When YScPt in P31m is calculated with PBEsol, the density of electronic states g(E) within roughly 0.4 eV on either side of the Fermi level is 0.996 states/eV per atom.